Pd5Co [C2/m] was studied in MACE-MPA-0 (machine-learned potential), where its shear modulus (Hill average) equals 55.83 GPa, its Young's modulus (Hill average) equals 149.5 GPa, its Poisson's ratio (Hill average) equals 0.339, its longitudinal speed of sound in a polycrystal equals 4.561 km/s, its transverse speed of sound in a polycrystal equals 2.253 km/s and its elastic Debye temperature equals 306.2 K.

Within SevenNet-0 (machine-learned potential), Cd3Hf9CN2 [P-3m1] is found to have a shear modulus (Hill average) of 49.42 GPa, a Young's modulus (Hill average) of 132.2 GPa, an elastic constant C11 of 198.2 GPa, an elastic constant C12 of 91.65 GPa, an elastic constant C13 of 116.7 GPa and an elastic constant C33 of 173.8 GPa.

Within PET-OMAD-S (machine-learned potential), BAl4AsSb4 [Imm2] is found to have a shear modulus (Hill average) of 30.37 GPa, a Young's modulus (Hill average) of 77.45 GPa, a Poisson's ratio (Hill average) of 0.275, a Vickers hardness (empirical estimate) of 4.586 GPa, a longitudinal speed of sound in a polycrystal of 4.688 km/s and a transverse speed of sound in a polycrystal of 2.611 km/s.

IrMnHf [Imma] was studied in PET-OMat-S (machine-learned potential), where its shear modulus (Hill average) equals 77.56 GPa, its Young's modulus (Hill average) equals 204.0 GPa, its Poisson's ratio (Hill average) equals 0.315, its longitudinal speed of sound in a polycrystal equals 4.383 km/s, its transverse speed of sound in a polycrystal equals 2.279 km/s and its elastic Debye temperature equals 302.7 K.

Ga5AlSb4As2 [Cm] was studied in PET-OMat-S (machine-learned potential), where its shear modulus (Hill average) equals 30.79 GPa, its Young's modulus (Hill average) equals 76.23 GPa, its Poisson's ratio (Hill average) equals 0.238, its Vickers hardness (empirical estimate) equals 4.649 GPa, its longitudinal speed of sound in a polycrystal equals 4.220 km/s and its transverse speed of sound in a polycrystal equals 2.474 km/s.

Hf4Se [Pm-3m] was studied in MACE-MPA-0 (machine-learned potential), where its shear modulus (Hill average) equals 40.45 GPa, its Young's modulus (Hill average) equals 109.3 GPa, its elastic constant C11 equals 269.1 GPa, its elastic constant C12 equals 49.54 GPa, its elastic constant C44 equals 17.57 GPa and its Poisson's ratio (Hill average) equals 0.351.

Within PET-MAD-S 1.6 (machine-learned potential), Zn2CaBa [R3m] is found to have a shear modulus (Hill average) of 7.36 GPa, a Young's modulus (Hill average) of 19.37 GPa, an elastic constant C11 of 30.45 GPa, an elastic constant C12 of 15.14 GPa, an elastic constant C13 of 11.79 GPa and an elastic constant C33 of 22.39 GPa.

Within PET-OMat-S (machine-learned potential), CoPtAgAl3 [I4/mmm] is found to have a shear modulus (Hill average) of 35.51 GPa, a Young's modulus (Hill average) of 97.33 GPa, an elastic constant C11 of 199.8 GPa, an elastic constant C12 of 66.32 GPa, an elastic constant C13 of 114.3 GPa and an elastic constant C33 of 138.5 GPa.

Ti3NbRu3Co [P4mm] was studied in MACE-MPA-0 (machine-learned potential), where its shear modulus (Hill average) equals 68.48 GPa, its Young's modulus (Hill average) equals 185.5 GPa, its elastic constant C11 equals 350.2 GPa, its elastic constant C12 equals 127.8 GPa, its elastic constant C13 equals 168.5 GPa and its elastic constant C33 equals 282.1 GPa.

Al4InPSb4 [I-4] (at 1 GPa) was studied in PET-OMat-S (machine-learned potential), where its shear modulus (Hill average) equals 28.25 GPa, its Young's modulus (Hill average) equals 72.57 GPa, its elastic constant C11 equals 87.35 GPa, its elastic constant C12 equals 37.25 GPa, its elastic constant C13 equals 43.40 GPa and its elastic constant C33 equals 82.10 GPa.

Al3PAs2 [Immm] was studied in MACE-MPA-0 (machine-learned potential), where its shear modulus (Hill average) equals 42.32 GPa, its Young's modulus (Hill average) equals 109.8 GPa, its Poisson's ratio (Hill average) equals 0.298, its longitudinal speed of sound in a polycrystal equals 5.973 km/s, its transverse speed of sound in a polycrystal equals 3.206 km/s and its elastic Debye temperature equals 409.8 K.

Within SevenNet-l3i5 (machine-learned potential), InPd2Sr [R-3m] is found to have a shear modulus (Hill average) of 20.44 GPa, a Young's modulus (Hill average) of 53.88 GPa, an energy relative to the P63/mmc structure of 0.61 meV/atom, a Poisson's ratio (Hill average) of 0.318, a longitudinal speed of sound in a polycrystal of 3.280 km/s and a transverse speed of sound in a polycrystal of 1.693 km/s.

Within PBEsol, HfZn2Se4 [I-42m] is found to have a shear modulus (Hill average) of 15.69 GPa, a Young's modulus (Hill average) of 40.83 GPa, an elastic constant C11 of 47.81 GPa, an elastic constant C12 of 28.34 GPa and an elastic constant C13 of 26.32 GPa.

In4Al3P4Bi3 [R3m] was studied in MACE-MPA-0 (machine-learned potential), where its shear modulus (Hill average) equals 17.10 GPa, its Young's modulus (Hill average) equals 46.55 GPa, its elastic constant C11 equals 81.34 GPa, its elastic constant C12 equals 43.47 GPa, its elastic constant C13 equals 41.37 GPa and its elastic constant C33 equals 88.89 GPa.

Within PET-MAD-S 1.6 (machine-learned potential), Sn2Pd6Sc [P-62m] is found to have a shear modulus (Hill average) of 38.12 GPa, a Young's modulus (Hill average) of 103.7 GPa, an elastic constant C11 of 194.7 GPa, an elastic constant C12 of 115.3 GPa, an elastic constant C13 of 99.19 GPa and an elastic constant C33 of 130.7 GPa.

Within SevenNet-0 (machine-learned potential), La2PbSnO6 [R3] is found to have a shear modulus (Hill average) of 30.75 GPa, a Young's modulus (Hill average) of 82.24 GPa, an elastic constant C11 of 165.2 GPa, an elastic constant C12 of 100.3 GPa, an elastic constant C13 of 60.75 GPa and an elastic constant C33 of 76.67 GPa.

NiZrSi [P-62m] was studied in PET-OMat-S (machine-learned potential), where its shear modulus (Hill average) equals 67.91 GPa, its Young's modulus (Hill average) equals 177.1 GPa, its elastic constant C11 equals 212.0 GPa, its elastic constant C12 equals 111.0 GPa, its elastic constant C13 equals 125.1 GPa and its elastic constant C33 equals 209.5 GPa.

Within SevenNet-l3i5 (machine-learned potential), Cr6C5 [C2/m] is found to have a shear modulus (Hill average) of 67.26 GPa, a Young's modulus (Hill average) of 186.4 GPa, a Poisson's ratio (Hill average) of 0.386, a longitudinal speed of sound in a polycrystal of 7.727 km/s, a transverse speed of sound in a polycrystal of 3.335 km/s and an elastic Debye temperature of 533.7 K.

Within r2SCAN, CdHfO3 [R-3] (on the lattice of CaHfO3) is found to have a shear modulus (Hill average) of 47.10 GPa, a Young's modulus (Hill average) of 127.3 GPa, an elastic constant C11 of 267.7 GPa, an elastic constant C12 of 139.8 GPa and an elastic constant C13 of 83.44 GPa.

Within MACE-MPA-0 (machine-learned potential), GaNiCr4S8 [F-43m] is found to have a shear modulus (Hill average) of 36.09 GPa, a Young's modulus (Hill average) of 92.60 GPa, an elastic constant C11 of 112.2 GPa, an elastic constant C12 of 50.55 GPa, an elastic constant C44 of 40.12 GPa and a Poisson's ratio (Hill average) of 0.283.

Mn2Pt3Au3 [Pmmm] was studied in MACE-MPA-0 (machine-learned potential), where its shear modulus (Hill average) equals 53.11 GPa, its Young's modulus (Hill average) equals 144.2 GPa, its Poisson's ratio (Hill average) equals 0.358, its longitudinal speed of sound in a polycrystal equals 3.820 km/s, its transverse speed of sound in a polycrystal equals 1.798 km/s and its elastic Debye temperature equals 237.8 K.

Within PET-OMat-S (machine-learned potential), AlCr4W [F-43m] is found to have a shear modulus (Hill average) of 97.87 GPa, a Young's modulus (Hill average) of 258.3 GPa, an elastic constant C11 of 365.4 GPa, an elastic constant C12 of 175.2 GPa, an elastic constant C44 of 99.73 GPa and a Poisson's ratio (Hill average) of 0.320.

Within MACE-MPA-0 (machine-learned potential), Al5Pt2Ti [P2/m] is found to have a shear modulus (Hill average) of 47.28 GPa, a Young's modulus (Hill average) of 127.3 GPa, a Poisson's ratio (Hill average) of 0.347, a longitudinal speed of sound in a polycrystal of 5.053 km/s, a transverse speed of sound in a polycrystal of 2.448 km/s and an elastic Debye temperature of 331.6 K.

Within SevenNet-l3i5 (machine-learned potential), Sn2Cu5Ni [Pmm2] is found to have a shear modulus (Hill average) of 26.41 GPa, a Young's modulus (Hill average) of 73.67 GPa, a Poisson's ratio (Hill average) of 0.395, a longitudinal speed of sound in a polycrystal of 4.108 km/s, a transverse speed of sound in a polycrystal of 1.711 km/s and an elastic Debye temperature of 238.4 K.